First-principles data

electron-induced cleavage of a free RuO$_2$(OH) molecule into neutral RuO$_2$, the OH⁺ fragment ion and 2 outgoing electrons / PBE0-D3(BJ)//ωB97X-D3(BJ) (remark: not checked against measurements) / 0 K thermochemical threshold energy 16.21 eV
the gas-phase ion-pair formation e⁻ + BCl(NEtMe) → BCl⁻ + NEtMe⁺ (rearranged) + e⁻ / CCSD(T)//ωB97X-D3(BJ) (remark: not checked against measurements) / 0 K thermochemical threshold energy 8.89 eV
InI + H⁻ channel of DEA to gaseous InHI / CCSD(T)//ωB97X-D3(BJ) (remark: not checked against measurements) / 0 K thermochemical threshold energy 0.10 eV
dissociative ionization of gas-phase WF$_2$Cl$_3$ by electron impact to give WF$_2$Cl$_2$⁺ + Cl + 2e⁻ / CCSD(T)//ωB97X-D3(BJ) (remark: not checked against measurements) / 0 K thermochemical threshold energy 11.55 eV
gas-phase dissociative electron attachment e⁻ + AlCl2(SMe) → AlCl2 + SMe⁻ / ωB97M-V//ωB97X-D3(BJ) (remark: not checked against measurements) / 0 K thermochemical threshold energy 2.03 eV
gas-phase electron-impact dissociative ionization ReOCl$_2$ + e⁻ → Cl⁺ + ReOCl + 2e⁻ / ωB97M-V//ωB97X-D3(BJ) (remark: not checked against measurements) / 0 K thermochemical threshold energy 17.29 eV
gas-phase dissociative electron attachment e⁻ + nPrCHO → CH2CH2CHO⁻ + CH3, parent molecule: butanal / PBE0-D3(BJ)//ωB97X-D3(BJ) (remark: not checked against measurements) / 0 K thermochemical threshold energy 3.06 eV
reaction WF$_3$(g) + e⁻ → WF$_2$⁺(g) + F⁻(g) + e⁻ / PBE0-D3(BJ)//ωB97X-D3(BJ) (remark: not checked against measurements; a ground state's spin is unsure) / 0 K thermochemical threshold energy 10.56 eV
dissociative attachment of a free electron to an isolated CuBr molecule producing Cu and Br⁻ / ωB97M-V//ωB97X-D3(BJ) (remark: not checked against measurements) / 0 K thermochemical threshold energy 0.03 eV
the gas-phase ion-pair formation e⁻ + GeH2(OMe) → GeH(OMe)⁺ + H⁻ + e⁻ / PBE0-D3(BJ)//ωB97X-D3(BJ) (remark: not checked against measurements) / 0 K thermochemical threshold energy 9.86 eV
the gas-phase dissociative ionization e⁻ + IrCp(NCMe) → Ir(NCMe) + Cp⁺ + 2 e⁻, NCMe: acetonitrile / B2GP-PLYP-D3(BJ)//ωB97X-D3(BJ) (remark: not checked against measurements) / 0 K thermochemical threshold energy 11.82 eV
the gas-phase dissociative ionization e⁻ + TiF2 → TiF⁺ + F + 2 e⁻ / r2SCAN-D4//ωB97X-D3(BJ) (remark: not checked against measurements) / 0 K thermochemical threshold energy 13.58 eV
the gas-phase dissociative ionization e⁻ + Hmmp → CH3OCH2C(CH3)2⁺ + OH + 2 e⁻, parent molecule: 1-methoxy-2-methyl-2-propanol / r2SCAN-D4//ωB97X-D3(BJ) / 0 K thermochemical threshold energy 10.44 eV
gas-phase dissociative ionization e⁻ + Ti(NMe2)2(OH) → Ti(NMe2)(OH) + NMe2⁺ + 2 e⁻ / r2SCAN-D4//ωB97X-D3(BJ) (remark: not checked against measurements; a ground state's spin is unsure; the ion is taken intact, though it has a lower isomer) / 0 K thermochemical threshold energy 12.07 eV
ionizing electron–Si(SH)$_4$ collision in the gas phase that yields the Si(SH)$_3$ cation, a neutral SH fragment and 2 free electrons / CCSD(T)//ωB97X-D3(BJ) (remark: not checked against measurements) / 0 K thermochemical threshold energy 10.36 eV
gas-phase electron-impact dissociative ionization AsF$_2$Br + e⁻ → F⁺ + AsFBr + 2e⁻ / CCSD(T)//ωB97X-D3(BJ) (remark: not checked against measurements) / 0 K thermochemical threshold energy 22.06 eV
the gas-phase ion-pair formation e⁻ + SiHF2I → SiHF2⁺ + I⁻ + e⁻ / PBE0-D3(BJ)//ωB97X-D3(BJ) (remark: not checked against measurements) / 0 K thermochemical threshold energy 8.85 eV
gas-phase electron-impact dissociative ionization MnI(CO) + e⁻ → I⁺ + Mn(CO) + 2e⁻ / r2SCAN-D4//ωB97X-D3(BJ) (remark: not checked against measurements; includes a large, rough spin-orbit shift; a ligand is only loosely held, with no true bond) / 0 K thermochemical threshold energy 14.16 eV
the gas-phase dissociative electron attachment e⁻ + Si(NMe2)3(OH) → Si(NMe2)2(OH) + NMe2⁻ / r2SCAN-D4//ωB97X-D3(BJ) (remark: not checked against measurements) / 0 K thermochemical threshold energy 3.47 eV
IrO$_2$F + F⁻ channel of DEA to gaseous IrO$_2$F$_2$ / r2SCAN-D4//ωB97X-D3(BJ) (remark: not checked against measurements) / 0 K thermochemical threshold energy -0.75 eV
gas-phase dissociative electron attachment e⁻ + SiH3(OPh) → SiH3⁻ + OPh / r2SCAN-D4//ωB97X-D3(BJ) (remark: not checked against measurements) / 0 K thermochemical threshold energy 2.35 eV
gas-phase ion-pair formation e⁻ + WF5(NHtBu) → WF4(NHtBu)⁺ + F⁻ + e⁻ / PBE0-D3(BJ)//ωB97X-D3(BJ) (remark: not checked against measurements) / 0 K thermochemical threshold energy 8.83 eV
gas-phase ion-pair formation e⁻ + AlH(NHMe) → AlH⁻ + NHMe⁺ (rearranged) + e⁻ / PBE0-D3(BJ)//ωB97X-D3(BJ) (remark: not checked against measurements) / 0 K thermochemical threshold energy 8.56 eV
the gas-phase dissociative ionization e⁻ + SiMe2(OEt)2 → SiMe2(OEt) + OEt⁺ (rearranged) + 2 e⁻ / B2GP-PLYP-D3(BJ)//ωB97X-D3(BJ) (remark: not checked against measurements) / 0 K thermochemical threshold energy 11.45 eV
gas-phase dissociative electron attachment e⁻ + C5F10O → (CF3)2CFCO⁻ (as loosely held pieces) + CF3, parent molecule: perfluoro(3-methyl-2-butanone) / r2SCAN-D4//ωB97X-D3(BJ) (remark: not checked against measurements) / 0 K thermochemical threshold energy 0.90 eV
gas-phase dissociative electron attachment e⁻ + ZnEt2(thf) → ZnEt(thf) + C2H5⁻, thf: tetrahydrofuran / PBE0-D3(BJ)//ωB97X-D3(BJ) (remark: not checked against measurements) / 0 K thermochemical threshold energy 3.15 eV
ionizing electron–SnCl$_3$(NiPr$_2$) collision in the gas phase that yields the SnCl$_3$ cation, a neutral NiPr$_2$ fragment and 2 free electrons / PBE0-D3(BJ)//ωB97X-D3(BJ) (remark: not checked against measurements) / 0 K thermochemical threshold energy 11.07 eV
gas-phase dissociative ionization e⁻ + CF3CH=CF2 → CF3CHCF⁺ (rearranged) + F + 2 e⁻, parent molecule: 1,1,3,3,3-pentafluoropropene / PBE0-D3(BJ)//ωB97X-D3(BJ) / 0 K thermochemical threshold energy 12.26 eV
dissociative electron attachment to gas-phase ZnCl$_2$(C$_2$H$_4$) producing ZnCl$_2$⁻ and C$_2$H$_4$ / CCSD(T)//ωB97X-D3(BJ) (remark: not checked against measurements) / 0 K thermochemical threshold energy -0.67 eV
ionizing electron–NbF$_5$(CO) collision in the gas phase that yields the NbF$_5$ cation, a neutral CO fragment and 2 free electrons / B2GP-PLYP-D3(BJ)//ωB97X-D3(BJ) (remark: not checked against measurements) / 0 K thermochemical threshold energy 13.60 eV
electron-attachment-induced fragmentation of vapor-phase WO(OH)₂ into W(OH)₂⁻ and neutral O / r2SCAN-D4//ωB97X-D3(BJ) (remark: not checked against measurements) / 0 K thermochemical threshold energy 7.48 eV
SnF$_2$ + Cl⁻ channel of DEA to gaseous SnF$_2$Cl / PBE0-D3(BJ)//ωB97X-D3(BJ) (remark: not checked against measurements) / 0 K thermochemical threshold energy -1.87 eV